* triclinic GaPO2S2 (P1), Cu_i (q = 0) defect, 36-atom cell: r2SCAN net spin magnetisation per cell 1 μ_B, largest local magnetic moment (spin contribution) 0.149 μ_B
* orthorhombic Mg2LaPd (Cmcm), Al_Mg defect, 1 in 12: optB88-vdW mean density of states in a window of roughly ±0.4 eV centred on EF 0.548 states/eV per atom
* orthorhombic MnPd11 (Immm), Cu_Pd defect (site 2 of 5), 1 in 33: PBEsol (remark: not the ground state) mean density of states in a window of roughly ±0.4 eV centred on EF 1.389 states/eV per atom, spin polarization near the Fermi level 9.12 %, net spin magnetisation per cell 14.87 μ_B, largest local magnetic moment (spin contribution) 3.891 μ_B
* rhombohedral Ca6Cu14MgZn2Ag (R3m): MS-PBEl (remark: doubtful: it includes the strain energy of another functional's geometry) formation energy per atom -0.10 eV/atom
* triclinic CuSbS2 (P-1), V_S (q = 0) defect (4-fold site), 32-atom cell: HSEsol calculated maximum bandgap in the neighbourhood of the Fermi energy 1.324 eV, calculated gap between the highest occupied and lowest unoccupied levels 1.324 eV [measured: undoped CuSbS2 (Pnma): band gap = 1.5 eV]
* rhombohedral In2Ga5As6Sb (R3m), Ga_As (q = 0) defect (site 4 of 6), 42-atom cell, from the pure elements: r2SCAN+D4 (remark: doubtful: it includes the strain energy of another functional's geometry) formation energy E_f 2.12 eV
* cubic HfRhCuAl(110) slab (F-43m), 4.4 Å film: PBEsol calculated Eg 0.00 eV
* orthorhombic SrMgCu10 (Pmmm): LDA mean density of states in a window of roughly ±0.4 eV centred on EF 0.331 states/eV per atom
* tetragonal ordered Ge0.125Si0.875 (P-4m2), V_Ge (q = 0) defect, 64-atom cell: optB88-vdW (remark: doubtful) net spin magnetisation per cell 0.004 μ_B
* cubic BaSrAgSb (F-43m): vdW-DF2 calculated Eg 0.41 eV
* orthorhombic BaPtAl2 (Cmcm): rMS-RPBEl mean density of states in a window of roughly ±0.2 eV centred on EF 0.558 states/eV per atom
* rhombohedral CoAg3Cu4 (R3m): SevenNet-l3i5 (machine-learned potential) G_VRH 35.85 GPa, Hill Young's modulus EH 98.55 GPa, elastic modulus C11 206.2 GPa, elastic modulus C12 120.1 GPa, elastic modulus C13 83.96 GPa, elastic modulus C33 194.3 GPa
* Zr2Sn3S10 (P-3m1), In substituting for Sn (site 2 of 2), 1 in 9: optB88-vdW (remark: doubtful: the moment doesn't fit the electron count, so bands are partly filled on this k-mesh) net spin magnetisation per cell 0.865 μ_B, largest local magnetic moment (spin contribution) 0.088 μ_B
* PbO (Pnma), sheet, 4 layers: rev-vdW-DF2 VBM depth below vacuum 4.75 eV
* tetragonal Mg2Au9Zn (P4/mmm), V_Au (q = 0) defect (site 1 of 4), 24-atom cell: BEEF-vdW mean density of states in a window of roughly ±0.4 eV centred on EF 0.270 states/eV per atom
* orthorhombic Al11InP2Sb10 (Amm2): N12-SX (remark: doubtful: it includes the strain energy of another functional's geometry) energy relative to the composition-weighted average of In6PSb5 and Al6PSb5 in their Pmm2 forms -0.448 meV atom⁻¹
* Ga3Al2As5 (I-4m2), (100) surface, 4.0 Å film: SevenNet-l3i5 (machine-learned potential) E_surf 0.49 J m⁻²
* tetragonal Ba4Bi2S (I4/mmm): LDA formation energy per atom -1.25 eV/atom
* trigonal Zr2N(10-10) slab (P-3m1), 11.3 Å film: LDA mean density of states in a window of roughly ±0.2 eV centred on EF 1.049 states/eV per atom
* orthorhombic ordered Zr2CuAuAl0.5Ga1.5 (Cmm2): r2SCAN+SOC formation energy per atom -0.55 eV/atom
* monoclinic Sr2GdNbO6 (P21/c): MS0 largest local magnetic moment (spin contribution) 6.815 μ_B
* sulphotsumoite (Bi3Te2S), Mg_Bi defect (next to 6 Te), 1 in 18: r2SCAN+rVV10 (remark: doubtful) substitution energy -1.34 eV
* orthorhombic IrPdSi2(010) slab (Pmc21), 18.2 Å film: HSE06 WF 4.32 eV
* tetragonal CeCr2CSi2 (P4/mmm), C_i (q = 0) defect, 24-atom cell: PBEsol spin polarization near the Fermi level 2.36 %, net spin magnetisation per cell 1.083 μ_B, largest local magnetic moment (spin contribution) 0.243 μ_B